At the r2SCAN+rVV10 level, single Hf atom on freestanding 1T-SnS₂ monolayer with one S vacancy in the top S layer (remark: this method missed its lab check; may not be converged; the highest hop lies on one face, not in the crossing) shows a transition-state energy for penetration relative to the free atom of -6.15 eV, a transition-state energy for passing through the sheet, relative to bulk Hf of 0.54 eV and an energy at the top of the pass-through path measured from the adatom state on the pristine monolayer of 0.46 eV.
According to r2SCAN+rVV10, Bi single atom + V_Te(top) in free-standing 1H-MoTe₂ monolayer (at the transition state for passing through) has a ΔE_def(sheet) of 5.10 eV.
According to r2SCAN+rVV10, the fluorinated MgO(111) surface (13.1 bridging F/nm²) after substitution of 3.3 O/nm² with 2 F per O (0.92 nm² cell) (remark: a rebuilt layer, which a real surface needn't reach) has a mean Bader charge on the unmodified surface, lifted Mg bonded to 2 added F of 1.76 e, an average Bader charge after modification on lifted surface Mg bonded to 2 added F of 1.80 e, a mean length of the intact back bonds to F before the modification (lifted surface Mg bonded to 2 F of the added atoms) of 1.964 Å and a mean length of the intact back bonds to F after the modification (lifted surface Mg bonded to 2 F of the added atoms) of 1.995 Å.
At the rev-vdW-DF2 level, an individual C atom on an uncovered AlN(101̄0) substrate (remark: not checked against measurements; the program warned about an electronic state) shows an adsorption energy referenced to the isolated gas-phase atom (negative if bound) of -4.513 eV.
At the rev-vdW-DF2//r2SCAN+rVV10 level, the reaction C3H9OSi* + H2 → C3H10OSi + H* at a full inhibitor layer of chlorotrimethylsilane (bound by SiMe3Cl + H* → SiC3H9* + HCl; 2.7 per nm²) on amorphous Al₂O₃ film surface with an areal OH density of 7.2/nm² (1.11 nm² cell) (remark: r2SCAN+rVV10 missed its lab check on layers' densities and losses; one patch of a glass that a learned potential made; the slab has a lower form) shows an activation barrier relative to the adsorbed state of 1.75 eV and an apparent activation energy relative to the separated reactants of 1.66 eV.
According to rev-vdW-DF2 on r2SCAN+rVV10 geometries, single Fe atom on S-deficient freestanding monolayer 1T-TiS₂, with a closest pair of S atoms removed from the top and bottom surfaces (remark: not checked against measurements; the empty opening is metastable) has a through-sheet diffusion barrier from the deepest site of 1.66 eV.
At the DFT (r2SCAN) level, the 19 non-hydroxyl O atoms (those within 4 Å of the defect) at an O vacancy holding two H (charge +2; as one H on metal and a hydroxyl; the missing O was bonded to 3 In and 1 Zn; nearest metals Zn at 1.9 Å, In at 2.2 Å, In at 2.2 Å, In at 2.7 Å and Zn at 3.3 Å) in amorphous indium zinc oxide with an atomic In:Zn ratio of 1:1 (remark: not checked against measurements; a learned potential made the glass; the structure isn't a minimum in HSE06; without the cell's charged background, about 0.2 eV higher per unit of positive charge) shows an initial-state contribution to the mean oxygen 1s binding-energy shift from the same atoms in the absence of the defect of 0.17 eV.
At the ωB97M-V//ωB97X-D3(BJ) level, gaseous Si(OMe) (name: methoxosilicon) (remark: not checked against measurements) shows a vertical IP of 6.53 eV, an adiabatic IP of 6.03 eV, a vertical EA of 0.21 eV, an EA_adiab of 0.36 eV and a vertical detachment energy of the anion of 0.51 eV.
According to ωB97M-V/SMD//B3LYP-D4, the aqueous cleavage of the Si-N bond of Si(OH)3-NHSiH3 (a cluster model of silicon nitride) by HF2⁻ (3 further explicit waters, etchant at 1 mol/L, associative path) (remark: this method missed its lab check; ωB97M-V's Si-N barriers are far below those from measured etch rates) has a Gibbs free energy of activation ΔG‡ at 25 °C for the greatest climb from the reactants or any previously reached minimum of 56.5 kJ/mol, a lg(k/s⁻¹) per bond from Eyring theory at 25 °C and c(etchant) = 1 mol/L of 2.9 and a log k2 (Eyring, per bond, k2 in M⁻¹ s⁻¹, 25 °C, infinite dilution) of 2.9.
According to transition-state theory on rev-vdW-DF2//r2SCAN+rVV10, the reaction AcOH → OAc* + H* (by O-H scission; AcOH = acetic acid) on OH-terminated wz-CoO(0001), 5.7 bridge-bonded OH per nm², a model for cobalt's native oxide (1.40 nm² cell, gas at 10 Pa) (remark: this method missed its lab check on sticking probabilities; no saddle was found; the product can fall back, so it assumes a further step that takes 1 s; this method nearly closes the oxide's gap) has a log10 of the site-normalised net rate (s⁻¹) at 150 °C, parallel reactions not considered of 4.4, a log10 of the site-normalised net rate (s⁻¹) at 250 °C, parallel reactions not considered of 1.5, a log10 of the site-normalised net rate (s⁻¹) at 350 °C, parallel reactions not considered of -0.9 and a log10 of the site-normalised net rate (s⁻¹) at 450 °C, parallel reactions not considered of -2.5.
According to ωB97M-V//ωB97X-D3(BJ), gaseous Co(SiH3)(CO)3 (name: tricarbonyl(silyl)cobalt) has a ground-state 2S + 1 value of 1.
According to transition-state theory on ωB97M-V//r2SCAN+rVV10, tetrakis(dimethylamido)molybdenum adsorbed on a full inhibitor layer of (dimethylamino)trimethylsilane (bound by SiMe3(NMe2) + H* → SiC3H9* + C2H7N; 2.8 per nm²) on amorphous SiO₂ film surface with an areal OH density of 4.1/nm² (1.45 nm² cell) (remark: not checked against measurements; one patch of a glass that a learned potential made; the slab has a lower form; with estimated vibrations) has a base-10 logarithm of the rate constant for desorption of the intact molecule in s⁻¹ at 150 °C of 12.5.